DFT results

rev-vdW-DF2 gives Cu(CH3N(CH3)CH2C(CH3)O)(ads) → Cu(ads) + CH3N(CH3)CH2C(CH3)O(ads) on η2-CuAl(001) (mixed Al/Cu termination, cell axes ordered b < c < a) (remark: the saddle has no imaginary mode on a rigid slab) a dTS(Cu-N), breaking bond of 2.66 Å, a Bader charge on the adsorbate in the transition state (net) of -2.06 e and a change in forward activation energy on including zero-point energy of -0.04 eV.
harmonic transition-state theory on RPBE//rev-vdW-DF2 predicts that the reaction cyclo[CH(Si)CHCHCHCH]* → (Cp)* + Si* on Si-terminated HfSi(210) (axes b < c < a) (remark: the barrier may be too low, as DFT didn't follow the whole path) has a log10 of the forward rate coefficient in s⁻¹ at 200 °C of 11.2, a log10 of the forward rate coefficient in s⁻¹ at 300 °C of 11.5, a log10 of the forward rate coefficient in s⁻¹ at 400 °C of 11.8 and a log10 of the reverse reaction rate per site in s⁻¹ at unit coverages and 300 °C of 4.4.
HISS gives an interfacial N dangling bond backed by three Ga, with F added, in SiO2 on the polar faces of Al0.25Ga0.75N (1.1 Å into the Al0.25Ga0.75N from interface 2, the N face, (000-1), of Al0.25Ga0.75N against SiO2) (remark: one site in one model; a lower structure may be missing; the passivant doesn't stay bonded at the defect; the defect moves or rebonds away from this site; the same calculation in HSE06 missed its lab check) a Fermi level position above the Al0.25Ga0.75N VBM where the stable charge state changes between -1 and -2 of 2.89 eV.
PBEsol on HSE06 geometries gives Ca on Ga's site next to Sn on Ga's site in β-Ga2O3 (space group C2/m) (charge +1, spin 1/2, on the Ga site with 6 O at a mean 2.00 Å and the Ga site with 6 O at a mean 2.00 Å, about C1 symmetry, nucleus: Sn with 6 O at 2.02 to 2.10 Å, part of the defect, 5.03 Å from the atom with the most spin) a site spin magnetisation (Voronoi-cell integration) of 0.000 electrons.
r2SCAN+rVV10 predicts that the reaction Ca-O + H2 → Ca-H + H-O of one molecule with one Ca-O bond in CaMgSi2O6 (amorphous) (at one 2.24 Å bond picked for a low transition state, with the attacked Ca bonded to 5 O, and the leaving O to 1 Si, 1 Mg and 1 Ca at angles of 99° and 107° to the bond, in the product) (remark: a learned potential made the glass; other bonds change too; the attacked bond doesn't fully break) has a separation between the Ca under attack and the departing O of 2.43 Å, a distance between the attacked Ca and the attacking H of the molecule of 2.17 Å, a distance between the attacking H of the molecule and the transferred H of 2.97 Å and a distance d(O–H) between the leaving and transferred atoms of 1.00 Å.
B3LYP-D4/C-PCM predicts that hydrolytic cleavage of the germanium–oxygen bond of the GeO2 model compound Ge(OH)3-OGe(OH)3 by H2O in an aqueous medium (1 further explicit water, in pure water, associative path) (remark: this method missed its lab check) has a G(top) − G(bottom) at 25 °C for the two points that set the ωB97M-V barrier of 67.2 kJ/mol.
r2SCAN+rVV10//rev-vdW-DF2 predicts that the reaction Mo((CH3)3CN)2(N(CH3)2)2* → Mo((CH3)3CN)2(CH3NCH2)(N(CH3)2)* + H* on Mo(110) precovered with 14.3 Al per nm² (1.75 nm² cell) (remark: the same calculation in rev-vdW-DF2 missed its lab check on clean surfaces' barriers) has an activation barrier relative to the adsorbed reactant of 1.11 eV, an ETS relative to the gas-phase reactant of -1.45 eV and a transition-state destabilization relative to the clean surface, both energies referenced to the gas (positive = less stable) of 3.38 eV.
HISS predicts that Ru on Cd's site in zinc-blende CdTe (space group F-43m) (net spin 1 μB at charge +1 and 2 μB at charge 0, in a metastable form at charge 0) (remark: a lower electronic state was found; this method missed its lab check) has a (+/0) charge transition level above the VBM of 0.45 eV and a (+/0) charge transition level below the CBM of 1.39 eV.